formula & system & functional & remark & result \\
\hline
amorphous SiO2 with 4.1 OH per nm² & reaction O-[C6H15Si]* + Ru(EtCp)2 → O-Ru(EtCp)* + [C6H15Si]EtCp (Ru(EtCp)2 = bis(ethylcyclopentadienyl)ruthenium) at a full inhibitor layer of butyl(dimethylamino)dimethylsilane (bound by SiMe2(nBu)(NMe2) + H* → SiC6H15* + C2H7N; 2.1 per nm²), less one molecule per cell,, 1.45 nm² cell, gas at 10 Pa & transition-state theory on rev-vdW-DF2//r²SCAN+rVV10 & not checked against measurements; a higher saddle may lie on the way; from a constrained structure, not a true saddle; one patch of a glass that a learned potential made; the slab has a lower form; with estimated vibrations & log10 of the site-normalised net rate (s⁻¹) at 150 °C, parallel reactions not considered -39.3; log10 of the site-normalised net rate (s⁻¹) at 250 °C, parallel reactions not considered -32.2; log10 of the site-normalised net rate (s⁻¹) at 350 °C, parallel reactions not considered -27.4 \\
a-Si₃N₄ surface bearing 4.3 NH₂ groups and 4.3 NH groups per nm² & reaction CHO2* + H2 → HCOOH + H* at a full inhibitor layer of HCOOH (bound by HCOOH + NH2* → CHO2* + NH3; 4.3 per nm²), 1.16 nm² cell, gas at 10 Pa & transition-state theory on r²SCAN+rVV10 & this method missed its lab check on layers' densities and losses; its edge-sharing tetrahedra may be unusually reactive; one patch of a glass that a learned potential made; the loss may only thin the layer; the slab has a lower form & log10 of the site-normalised net rate (s⁻¹) at 150 °C, parallel reactions not considered -20.8; log10 of the site-normalised net rate (s⁻¹) at 250 °C, parallel reactions not considered -16.4; log10 of the site-normalised net rate (s⁻¹) at 350 °C, parallel reactions not considered -13.4; log10 of the site-normalised net rate (s⁻¹) at 450 °C, parallel reactions not considered -11.2 \\
clean Ru(0001) surface & reaction EtSH → SEt* + H* (by S-H scission; EtSH = ethanethiol), 1.01 nm² cell, gas at 10 Pa & transition-state theory on rev-vdW-DF2//r²SCAN+rVV10 & this method missed its lab check on sticking probabilities; with estimated vibrations & log10 of the site-normalised net rate (s⁻¹) at 150 °C, parallel reactions not considered 4.5; log10 of the site-normalised net rate (s⁻¹) at 250 °C, parallel reactions not considered 4.5; log10 of the site-normalised net rate (s⁻¹) at 350 °C, parallel reactions not considered 4.4; log10 of the site-normalised net rate (s⁻¹) at 450 °C, parallel reactions not considered 4.4 \\